First-principles data

rhombohedral niobium disulfide [R3m], at p = 8 GPa by SCAN (remark: doubtful: it includes the strain energy of another functional's geometry) → enthalpy referenced to the 2H polymorph with trigonal prismatic coordination -6.34 meV per atom